Computed values

Ga₃AsS₃ (space group Cm, monoclinic)
functional: DFT (r2SCAN)
bulk-to-shear modulus ratio: 1.60
longitudinal wave velocity: 4.55 km s⁻¹
transverse wave speed cT: 2.65 km s⁻¹
vm: 2.94 km s⁻¹
T_Debye: 310 K
minimal lattice thermal conductivity (k_min): 0.69 W/(m·K)

ZnSr₂F₆ (space group P2₁/c, monoclinic)
functional: DFT (r2SCAN)
bulk-to-shear modulus ratio: 1.94
longitudinal wave velocity: 4.11 km s⁻¹
transverse wave speed cT: 2.27 km s⁻¹
vm: 2.53 km s⁻¹
T_Debye: 307 K
minimal lattice thermal conductivity (k_min): 0.80 W/(m·K)

Al₄CuPdSr₂ (space group Amm2, orthorhombic)
functional: DFT (r2SCAN)
remark: metallic, and in good metals electrons carry most of the heat
bulk-to-shear modulus ratio: 1.50
longitudinal wave velocity: 4.95 km s⁻¹
transverse wave speed cT: 2.94 km s⁻¹
vm: 3.26 km s⁻¹
T_Debye: 346 K
minimal lattice thermal conductivity (k_min): 0.77 W/(m·K)

RuFe₂Ta₃ (space group P4/mmm, tetragonal)
functional: DFT (r2SCAN)
remark: metallic, and in good metals electrons carry most of the heat
bulk-to-shear modulus ratio: 2.65
longitudinal wave velocity: 4.98 km s⁻¹
transverse wave speed cT: 2.49 km s⁻¹
vm: 2.80 km s⁻¹
T_Debye: 339 K
minimal lattice thermal conductivity (k_min): 0.92 W/(m·K)